Simulation summary

With r2SCAN meta-GGA, we obtain for orthorhombic rhodium niobium oxide RhNbO4 (Cmmm, no. 65) an interband part of Im ε(ω) at a photon energy of 3 eV of 7.6 and an interband part of Im ε(ω) at a photon energy of 5 eV of 6.1.